Simulation summary

Task: estimate the HSE06-D3(BJ)//r2SCAN+rVV10 result for the reaction Si-H* + SiMe3(NHSiMe3) → Si-SiMe3* + SiMe3(NH2) (ligand exchange on a hydrogen-ended surface) on H/Si(100)-(2×1) with one H at each end of every dimer (calculated in a cell of 1.18 square nanometers) (remark: its k-points omit Γ, so the gap may be too wide).
Answer: theoretical initial band gap E_g of the thin slab with its surface states 2.12 eV, vacuum-referenced highest occupied level of the unreacted slab -5.50 eV, lowest unoccupied orbital energy of the unreacted slab on the vacuum scale -3.38 eV, theoretical E_LUMO − E_HOMO of the thin slab in the TS configuration (surface states counted) 2.09 eV, theoretical energy gap of the reacted thin slab including surface states once any gaseous product has left 2.12 eV and vacuum-referenced highest occupied level of the reacted slab once any volatile product has desorbed -5.22 eV